| Formula | System | Functional | Remark | Oxygen K-edge absorption threshold shift ΔE relative to the same atom in the absence of the defect [eV] | Change in oxygen K-edge X-ray absorption centroid energy from that of the same atom without the defect [eV] |
|---|---|---|---|---|---|
| low-density a-InGaZnO$_{4}$ model with ρ = 5.24 g·cm⁻³ | O atom (neighbours Zn at 1.82 Å (which has 3 O), Ga at 1.88 Å (4 O), Zn at 1.90 Å (4 O); 2.99 Å from the defect) at an O vacancy (charge 0; the missing O was bonded to 2 Ga and 1 Zn; nearest metals Ga at 1.6 Å, Ga at 1.7 Å, Zn at 2.6 Å, Ga at 3.3 Å and Zn at 3.5 Å) | LAK with a full core hole on r²SCAN geometries | such values missed their lab check; a learned potential made the glass | -0.74 | 0.14 |